First-principles data

| formula | case | method | remark | transition-state energy referenced to the vapor-phase reactant [eV] |
|---|---|---|---|---|
| the reaction IrCl(CO)3* → Ir(CO)3* + Cl* on Ir(111) precovered with 15.5 Zn per nm² | 1.03 nm² cell | optB88-vdW//rev-vdW-DF2 | the same calculation in rev-vdW-DF2 missed its lab check on clean surfaces' barriers; DFT didn't follow the whole path | -1.26 |